Simulation summary

hexagonal MgTi₂N₃ (P6₃/mcm) | r²SCAN | crystallographic density Dx: 4.67 g cm⁻³ | ΔE vs. competing phases: 109 meV per atom | cohesive energy (E_coh): 5.83 eV atom⁻¹ | total DOS at the Fermi energy: 0.18 per eV per atom
monoclinic K₁₉BaO(CN₂)₈F₃ (Cm) | r²SCAN+rVV10 | crystallographic density Dx: 2.45 g cm⁻³ | ΔE vs. competing phases: 23 meV per atom | cohesive energy (E_coh): 4.40 eV atom⁻¹
orthorhombic MgFeO₂ (Pmma) | r²SCAN+U | crystallographic density Dx: 4.74 g cm⁻³ | ΔE vs. competing phases: 20 meV per atom
trigonal Cs₁₂HfSiTe₂F₁₆ (P3̄m1) | r²SCAN+rVV10 | crystallographic density Dx: 4.82 g cm⁻³ | ΔE vs. competing phases: 19 meV per atom | cohesive energy (E_coh): 4.25 eV atom⁻¹
monoclinic TiNb₂MoO₁₀ (P2₁) | rev-vdW-DF2 | crystallographic density Dx: 4.23 g cm⁻³ | ΔE vs. competing phases: 55 meV per atom
rhombohedral CaHf₇C₄N₄ (R3m) | LDA | crystallographic density Dx: 12.22 g cm⁻³ | ΔE vs. competing phases: 79 meV per atom | total DOS at the Fermi energy: 0.15 per eV per atom
monoclinic Rb₈WMo₈Sb₆TeO₄₈ (C2) | HSEsol | crystallographic density Dx: 5.03 g cm⁻³
trigonal SnP₂O₆F₂ (P3̄) | r²SCAN | crystallographic density Dx: 3.44 g cm⁻³ | ΔE vs. competing phases: -50 meV per atom | cohesive energy (E_coh): 5.02 eV atom⁻¹
orthorhombic Mg₂CoNiIr₂ (Ama2) | r²SCAN | crystallographic density Dx: 10.50 g cm⁻³ | ΔE vs. competing phases: 29 meV per atom | cohesive energy (E_coh): 4.77 eV atom⁻¹ | total DOS at the Fermi energy: 0.42 per eV per atom
Cs2Zn3Se4 (Ibam) | r²SCAN+rVV10 | crystallographic density Dx: 5.12 g cm⁻³ | ΔE vs. competing phases: -42 meV per atom | cohesive energy (E_coh): 3.04 eV atom⁻¹
orthorhombic RuSbAs (Pmn2₁) | r²SCAN | crystallographic density Dx: 8.61 g cm⁻³ | ΔE vs. competing phases: 23 meV per atom | cohesive energy (E_coh): 4.25 eV atom⁻¹; vs experimental value: RuSbAs (loellingite, Pnnm): density 8.45 g/cm³ (298 K)
triclinic GdCd₁₁AsO₈S₃ (P1) | r²SCAN | crystallographic density Dx: 6.15 g cm⁻³ | ΔE vs. competing phases: 149 meV per atom | cohesive energy (E_coh): 3.23 eV atom⁻¹
trigonal MnF₂ (P3̄m1) | r²SCAN+rVV10 | crystallographic density Dx: 4.00 g cm⁻³ | ΔE vs. competing phases: 110 meV per atom | cohesive energy (E_coh): 4.53 eV atom⁻¹; vs experimental value: MnF2 (P42/mnm): density 3.891 g/cm³ (298 K), cohesive energy 294 kcal/mol (total bonding energy per mole of formula units)
NaTaPd6 (P4/mmm) | r²SCAN | crystallographic density Dx: 11.25 g cm⁻³ | ΔE vs. competing phases: 65 meV per atom | cohesive energy (E_coh): 4.48 eV atom⁻¹ | total DOS at the Fermi energy: 0.49 per eV per atom
trigonal Fe₂Ge (P3̄m1) | r²SCAN | crystallographic density Dx: 7.81 g cm⁻³ | ΔE vs. competing phases: 25 meV per atom | cohesive energy (E_coh): 4.45 eV atom⁻¹ | total DOS at the Fermi energy: 0.43 per eV per atom
HgI2-type ZnCl₂ | r²SCAN | crystallographic density Dx: 3.02 g cm⁻³ | cohesive energy (E_coh): 2.74 eV atom⁻¹; vs experimental value: density 3.09 g/cm³ (β, calculated from lattice parameters); ZnCl2 (phase not stated): cohesive energy 2.73 eV per atom (heats of formation)
MgTi4N5 (Immm) | r²SCAN | crystallographic density Dx: 4.99 g cm⁻³ | ΔE vs. competing phases: 7 meV per atom | cohesive energy (E_coh): 6.24 eV atom⁻¹ | total DOS at the Fermi energy: 0.30 per eV per atom
orthorhombic AsPSe₃ (Pnn2) | r²SCAN+D4 | crystallographic density Dx: 4.31 g cm⁻³ | ΔE vs. competing phases: 10 meV per atom
orthorhombic TiNi (Pnma) | r²SCAN | crystallographic density Dx: 6.62 g cm⁻³ | ΔE vs. competing phases: -31 meV per atom | cohesive energy (E_coh): 5.07 eV atom⁻¹ | total DOS at the Fermi energy: 0.55 per eV per atom; vs experimental value: TiNi (austenite, Pm-3m): density 6.45 g/cm³ (typical value for wire)
monoclinic V₃Si₅As (C2) | r²SCAN+rVV10 | crystallographic density Dx: 5.33 g cm⁻³ | ΔE vs. competing phases: 75 meV per atom | cohesive energy (E_coh): 5.08 eV atom⁻¹ | total DOS at the Fermi energy: 0.46 per eV per atom
orthorhombic LaWB₄ (Pbam) | r²SCAN+rVV10 | crystallographic density Dx: 8.79 g cm⁻³ | ΔE vs. competing phases: 32 meV per atom | cohesive energy (E_coh): 6.81 eV atom⁻¹
antiperovskite Ca₃SnO | r²SCAN | crystallographic density Dx: 3.79 g cm⁻³ | ΔE vs. competing phases: -60 meV per atom | cohesive energy (E_coh): 4.28 eV atom⁻¹
Mo2GaB2 (Cmmm) | r²SCAN | crystallographic density Dx: 8.50 g cm⁻³ | ΔE vs. competing phases: 113 meV per atom | cohesive energy (E_coh): 5.61 eV atom⁻¹ | total DOS at the Fermi energy: 0.44 per eV per atom
Ag3VSe4 (P-43m) | r²SCAN | crystallographic density Dx: 4.90 g cm⁻³ | ΔE vs. competing phases: 6 meV per atom | cohesive energy (E_coh): 3.31 eV atom⁻¹
cubic Ba₈Al₁₂O₂₅ (P4̄3m) | HSE06 | crystallographic density Dx: 3.65 g cm⁻³ | ΔE vs. competing phases: 11 meV per atom
Ca15CuO16 (C2/m) | r²SCAN0 | crystallographic density Dx: 3.57 g cm⁻³ | ΔE vs. competing phases: 30 meV per atom
trigonal RuRh₂ (P3̄m1) | PBEsol | crystallographic density Dx: 12.61 g cm⁻³ | total DOS at the Fermi energy: 1.26 per eV per atom
trigonal Li₄Ho₃ScTe₈ (P3m1) | r²SCAN+rVV10 | crystallographic density Dx: 5.51 g cm⁻³ | ΔE vs. competing phases: 38 meV per atom
tetragonal Cu₃MgCdIn₃Si₄S₁₆ (P4̄) | r²SCAN | crystallographic density Dx: 3.44 g cm⁻³ | ΔE vs. competing phases: 11 meV per atom | cohesive energy (E_coh): 3.91 eV atom⁻¹
triclinic CrC₇O₅NHF₂ (P1̄) | r²SCAN+rVV10 | crystallographic density Dx: 2.01 g cm⁻³ | ΔE vs. competing phases: 496 meV per atom | cohesive energy (E_coh): 5.47 eV atom⁻¹
rhombohedral GaCr₃Te₈ (R3̄m) | r²SCAN+rVV10 | crystallographic density Dx: 6.23 g cm⁻³ | cohesive energy (E_coh): 3.13 eV atom⁻¹ | total DOS at the Fermi energy: 0.392 per eV per atom
monoclinic NiTi₁₁O₂₄ (C2/m) | r²SCAN | crystallographic density Dx: 3.98 g cm⁻³ | ΔE vs. competing phases: 34 meV per atom | cohesive energy (E_coh): 6.54 eV atom⁻¹